[DFT-r2SCAN] Pd4Sr2Zn5 [Fmmm]: quadrupole coupling size (Pd) = 26.6 MHz, highest NQR line (Pd) = 7.97 MHz
[DFT-r2SCAN] MgAuGa5 [P4/mmm]: mean Bader basin volume (Mg) = 6.3 Å³, mean Bader basin volume (Au) = 24.0 Å³, mean Bader basin volume (Ga) = 19.9 Å³
[DFT-r2SCAN] Hf3NbV8 [R3m]: net moment = 0.23 μB/atom
[DFT-r2SCAN] LaAg2F6 [C2/m]: electrons per atom (filled shells, F 2p) = 5.6, band centre from the Fermi level (filled shells, F 2p) = -3.66 eV
[r2SCAN+rVV10] Hf2Ra3Se7 [I4/mmm]: mean Bader basin volume (Ra) = 32.3 Å³, mean Bader basin volume (Hf) = 12.8 Å³, mean Bader basin volume (Se) = 34.8 Å³
[DFT-r2SCAN] AgPd2Y6 [Immm]: width of hyperbolic range = 0.00 eV, mean interband ε2 from 800 to 2500 nm = 39
[DFT-r2SCAN] MgOY2Zr [P4/mmm]: interband ε2 (3 eV) = 11, interband ε2 (5 eV) = 4.5
[r2SCAN+rVV10] ordered K1.5Na0.5UTe3 [C2/m]: net moment = 0.33 μB/atom
[DFT-r2SCAN] As4Na2SnZn3 [Cm], 119Sn Mössbauer resonance: isomer shift against CaSnO3 or SnO2 (Sn) = 1.79 mm/s, quadrupole splitting (Sn) = 0.35 mm/s, field gradient Vzz (Sn) = -4.20 ×10²¹ V/m², field gradient's asymmetry (Sn) = 0.04
[DFT-r2SCAN] Ge2IrLa3Sn3 [P-62m]: absorption of a small sphere in water (400 to 700 nm) = 12 μm²/μm³, absorption of a small sphere in water (700 to 1350 nm) = 5.3 μm²/μm³
[DFT-r2SCAN] BaGeO4Zn [P6_3]: shear modulus = 29.6 GPa, Young's modulus = 78.8 GPa, Poisson ratio = 0.33, density = 5.07 g/cm³, hydrostatic bulk modulus = 76.7 GPa, universal anisotropy index = 0.17
[r2SCAN+rVV10] AuBr6IRb2 [P2_1/c]: electrons per atom (filled shells, Br 4p) = 5.4, band centre from the valence band top (filled shells, Br 4p) = -1.74 eV
[r2SCAN+rVV10] C14H8Cl4N2OS [P-1]: mean electron mass = 7.90 m_e
[DFT-r2SCAN] CMgNb2 [P6_3/mmc]: unscreened plasma energy of free electrons = 2.41 eV, least unscreened plasma energy over polarisations = 2.28 eV, lowest plasmon = 12.32 eV, sunlight absorbed by an opaque piece = 46 %, daylight through a 10 nm film = 29 %, width of hyperbolic range = 0.00 eV
[DFT-r2SCAN] Pb5ZnGa6S15 [Ama2]: mean electron mass = 1.40 m_e
[DFT-r2SCAN] Co2La7Sn3 [Cmmm]: electrons per atom (filled shells, Sn 5s) = 1.4, band centre from the Fermi level (filled shells, Sn 5s) = -6.71 eV, electrons per atom (filled shells, Sn 5p) = 3.0, band centre from the Fermi level (filled shells, Sn 5p) = -1.39 eV
[DFT-r2SCAN] SrAu4Zn2Al [R-3m]: states at the Fermi level per eV per atom of its element (Sr 4d) = 0.61, states at the Fermi level per eV per atom of its element (Au 5d) = 0.079, states at the Fermi level per eV per atom of its element (Zn 3d) = 0.007, states at the Fermi level per eV per atom of its element (Al 3p) = 0.52
[r2SCAN+U] F6HfMn [Fm-3m]: mean spins with what they induce (Mn) = 5 μB
[DFT-r2SCAN] Nd3Pt4 [R-3]: permittivity at 633 nm (ε1) = 1.8, permittivity at 633 nm (ε2) = 24
[DFT-r2SCAN] SrMgNi4 [F-43m]: plasma frequency = 2.99 eV, rms Fermi velocity = 2.72 ×10⁵ m/s, resistivity times mean free path = 18.2 ×10⁻¹⁶ Ω m², spin polarisation of current = 22 %
[r2SCAN+rVV10] AgBiCaCl6 [P-31c]: field gradient Vzz (Ag) = 0.60 ×10²¹ V/m², field gradient's asymmetry (Ag) = 0.00, field gradient Vzz (Ca) = 0.57 ×10²¹ V/m², field gradient's asymmetry (Ca) = 0.00, quadrupole coupling size (Ca) = 0.566 MHz, highest NQR line (Ca) = 0.121 MHz
[DFT-r2SCAN] BaGa4Pt4 [P4_2/nmc]: field gradient Vzz (Ba) = -7.52 ×10²¹ V/m², field gradient's asymmetry (Ba) = 0.00, quadrupole coupling size (Ba) = 42.9 MHz, highest NQR line (Ba) = 21.5 MHz, field gradient Vzz (Ga) = 2.35 ×10²¹ V/m², field gradient's asymmetry (Ga) = 0.22
[r2SCAN+rVV10] K4P2S8Zn [P-1]: electron density of states mass = 2.0 m_e, effective density of conduction states at 300 K = 7e+19 per cm³, distance to the next conduction band = 0.66 eV, hole mass = 5.3 m_e, hole density of states mass = 5.5 m_e, effective density of valence states at 300 K = 3.2e+20 per cm³
[r2SCAN+U+rVV10] TlMnICl2 [P21/m]: energy above hull = 79 meV/atom, density = 4.80 g/cm³, formation energy with spin-orbit coupling = -1.152 eV/atom
[DFT-r2SCAN] FeRh3Ti4 [P4/mmm]: states at the Fermi level = 0.76 per eV per atom
[DFT-r2SCAN] F4FrZn [I4/mcm]: energy above hull = 0.0 meV/atom, density = 5.93 g/cm³, formation energy with spin-orbit coupling = -2.331 eV/atom
[DFT-r2SCAN] Zr2Co [Immm]: mean interband ε2 from 800 to 2500 nm = 40
[DFT-r2SCAN] Cu2O(SeO3) [P21/c]: elastic constant (C46) = 2.3 GPa
[r2SCAN+U] MoO5P [Cc]: elastic constant (C46) = -1.7 GPa
[DFT-r2SCAN] ScYZn3 [C2/m]: electrons per atom (filled shells, Y 4d) = 2.5, band centre from the Fermi level (filled shells, Y 4d) = -1.77 eV, electrons per atom (filled shells, Sc 3d) = 2.2, band centre from the Fermi level (filled shells, Sc 3d) = -1.49 eV, electrons per atom (filled shells, Zn 3d) = 9.9, band centre from the Fermi level (filled shells, Zn 3d) = -7.40 eV
[DFT-r2SCAN] AsMnPd6 [P4/mmm]: electrons per atom (filled shells, Mn 3d) = 5.4, band centre from the Fermi level (filled shells, Mn 3d) = -2.94 eV, electrons per atom (filled shells, Pd 4d) = 9.3, band centre from the Fermi level (filled shells, Pd 4d) = -2.75 eV, electrons per atom (filled shells, As 4s) = 1.8, band centre from the Fermi level (filled shells, As 4s) = -11.20 eV
[r2SCAN+U] CrO4V [Pmn2_1]: mean Bader charge (Cr) = 1.94 e, mean Bader charge (V) = 2.37 e, mean Bader charge (O) = -1.08 e